Computed values

[Boltzmann equation in the hybrid HSE06] monoclinic BaLi₂O₈W₂ (space group C2/c), temperature: 300: HSE06 lattice thermal conductivity κ_lat at 300 K, averaged over x, y and z = 1.59 W m⁻¹ K⁻¹, HSE06-BTE phonon thermal conductivity at 300 K, minimised over all directions = 1.36 W m⁻¹ K⁻¹, lattice thermal conductivity anisotropy ratio κ_max/κ_min at 300 K (BTE, HSE06) = 1.48, mean relative phonon linewidth at 300 K (BTE, HSE06) = 3.46 %, HSE06 BTE fraction of phonon thermal conductivity arising from intermode tunneling at 300 K = 15.99 %
[Boltzmann equation in the hybrid HSE06] trirutile zinc tantalate, temperature: 300: HSE06 lattice thermal conductivity κ_lat at 300 K, averaged over x, y and z = 4.3 W m⁻¹ K⁻¹, HSE06-BTE phonon thermal conductivity at 300 K, minimised over all directions = 3.77 W m⁻¹ K⁻¹, lattice thermal conductivity anisotropy ratio κ_max/κ_min at 300 K (BTE, HSE06) = 1.21, mean relative phonon linewidth at 300 K (BTE, HSE06) = 4.22 %, HSE06 BTE fraction of phonon thermal conductivity arising from intermode tunneling at 300 K = 16.01 %
[Boltzmann equation in the hybrid HSE06] orthorhombic AgCsCuNbTe₄ (space group Ama2), temperature: 300: HSE06 lattice thermal conductivity κ_lat at 300 K, averaged over x, y and z = 0.26 W m⁻¹ K⁻¹, HSE06-BTE phonon thermal conductivity at 300 K, minimised over all directions = 0.13 W m⁻¹ K⁻¹, lattice thermal conductivity anisotropy ratio κ_max/κ_min at 300 K (BTE, HSE06) = 3.05, mean relative phonon linewidth at 300 K (BTE, HSE06) = 5.00 %, HSE06 BTE fraction of phonon thermal conductivity arising from intermode tunneling at 300 K = 25.13 %
[Boltzmann equation in the hybrid HSE06] tetragonal Fe₃Re₂Si₈ (space group I4₁/a), temperature: 300: HSE06 lattice thermal conductivity κ_lat at 300 K, averaged over x, y and z = 9.35 W m⁻¹ K⁻¹, HSE06-BTE phonon thermal conductivity at 300 K, minimised over all directions = 7.51 W m⁻¹ K⁻¹, lattice thermal conductivity anisotropy ratio κ_max/κ_min at 300 K (BTE, HSE06) = 1.37, HSE06 average phonon linewidth-to-frequency ratio at 300 K = 1.0 %, HSE06 BTE fraction of phonon thermal conductivity arising from intermode tunneling at 300 K = 4.99 %